Computed values

[scalar-relativistic r2SCAN] B–La pair (neutral atoms, isolated), lowest electronic state obtained, classical binary collision, repulsive part of the potential only, lanthanum on boron at rest, incident energy in the lab frame (remark: not checked against measurements): Sn(E = 1385 eV) = 525 eV Å², Sn(E = 4155 eV) = 876 eV Å², Sn(E = 13850 eV) = 1350 eV Å², Sn(E = 41549 eV) = 1720 eV Å²
[scalar-relativistic r2SCAN] Zn–Zr pair (neutral atoms, isolated), lowest electronic state obtained, classical binary collision, repulsive part of the potential only, zirconium on zinc at rest, incident energy in the lab frame (remark: not checked against measurements): Sn(E = 240 eV) = 477 eV Å², Sn(E = 719 eV) = 878 eV Å², Sn(E = 2395 eV) = 1630 eV Å², Sn(E = 7186 eV) = 2610 eV Å²
[scalar-relativistic r2SCAN] Sr–Rh pair (neutral atoms, isolated), lowest electronic state obtained, classical binary collision, repulsive part of the potential only, rhodium on strontium at rest, incident energy in the lab frame (remark: not checked against measurements): Sn(E = 217 eV) = 489 eV Å², Sn(E = 652 eV) = 973 eV Å², Sn(E = 2174 eV) = 1860 eV Å², Sn(E = 6523 eV) = 2920 eV Å²
[scalar-relativistic r2SCAN] Kr–Mo pair (neutral atoms, isolated), lowest electronic state obtained, classical binary collision, repulsive part of the potential only, molybdenum on krypton at rest, incident energy in the lab frame (remark: not checked against measurements): Sn(E = 215 eV) = 525 eV Å², Sn(E = 644 eV) = 975 eV Å², Sn(E = 2145 eV) = 1720 eV Å², Sn(E = 6435 eV) = 2700 eV Å²